Calculated properties

Rh (Fm-3m, cubic), freestanding (110) thin film (t = 1.21 nm), 9 atomic layers, with 9.8 N atoms/nm² adsorbed in an ordered layer on the top face
functional: r²SCAN
remark: magnetic here, unlike the bulk, perhaps spuriously
adsorbate height h_N measured from the film's topmost atom: -0.12 Å
shortest N(ads)–Rh interatomic distance: 1.91 Å